First-principles data

NaLiHfZr3N6 [P3112] by PBEsol => density 6.66 g/cm³, energy above competing phases 53 meV/atom
TaCoNi2 [Cmcm], (110) surface by r2SCAN => work function 4.76 eV
MgScHf2N4 [Pmma] by r2SCAN => theoretical band gap 0.00 eV
orthorhombic Al3 O6 V1 [Pna2_1] by r2SCAN+U => largest atomic moment 1.44 μB, magnetisation 0.00 T, lead of parallel spins over the best other order -79 meV per magnetic atom
cubic Al1 Cr4 Cu1 Te8 [F-43m] by r2SCAN (remark: the magnetic order is undecided) => magnetic moment 0.00 μB per atom
orthorhombic B1 La1 Pd4 [Pnma], (011) surface by r2SCAN => surface energy 1.39 J/m²
cubic Be1 Rh2 S4 [Fd-3m] by G0W0 from r2SCAN (with r2SCAN's spin-orbit coupling added) => theoretical least direct gap by G0W0 with spin-orbit coupling 1.11 eV, theoretical excess of the least direct gap over the band gap by G0W0 with spin-orbit coupling 0.00 eV
LiF [Fm-3m] by r2SCAN+rVV10 => bulk modulus 80 GPa; vs experiment: bulk modulus 70 GPa (rocksalt, adiabatic)
RbInAsTe [Cmcm] by HSE06 => theoretical least direct gap 1.63 eV
trigonal Ag6 Au2 Mg1 Ni8 Pt19 [P-3m1] by r2SCAN (remark: the magnetic order is undecided) => magnetic moment 0.00 μB per atom
orthorhombic SmBr3 (samarium(III) bromide) [Cmcm] by HSE06 (remark: 4f levels left out) => theoretical band gap 3.68 eV
monoclinic B3 C1 Cs2 N2 Sr1 [C2], (001) surface by r2SCAN+rVV10 => surface energy 0.22 J/m²
monoclinic B4 Nb3 Re1 V1 W1 [Pm], (111) surface by r2SCAN => surface energy 3.34 J/m²
Mo6Ni16Ge7 [Fm-3m] by r2SCAN => density 9.41 g/cm³, cohesive energy 4.85 eV/atom, states at Fermi level 0.893 per eV per atom
monoclinic Ga16 Ni7 Pt1 S32 [Cm], (001) surface by r2SCAN+rVV10 => surface energy 0.13 J/m²
hexagonal I1 Lu4 Ni3 Si3 [P-6m2] by r2SCAN => formation energy -0.89 eV per atom
hexagonal N2 Na1 Re1 [P6_3/mmc], (10-13) surface by r2SCAN+rVV10 => surface energy 2.18 J/m²
ZrV4O12 [R-3] by r2SCAN+U => theoretical least direct gap 2.30 eV
tetragonal Ag1 Nd1 O1 S1 [P4/nmm] by r2SCAN (remark: 4f moments left out) => magnetic moment 0.00 μB per atom
triclinic Ca1 O8 Sr1 W2 [P-1] by HSE06 => theoretical least direct gap 6.61 eV, density 4.92 g/cm³, energy above competing phases 40 meV/atom
monoclinic Hf1 O16 Pb4 Ti3 [P2/c] by r2SCAN+rVV10 => magnetic moment 0.00 μB per atom
monoclinic Hf2 O5 Sn1 [C2/c] by HSE06 => theoretical band gap 3.38 eV
cubic Be3 N3 Y1 [Pm-3n] by HSE06 => theoretical band gap 2.50 eV
rhombohedral Ir5 Si3 [R-3m] by r2SCAN => density 15.14 g/cm³, energy above competing phases 2 meV/atom, cohesive energy 6.84 eV/atom, states at Fermi level 0.31 per eV per atom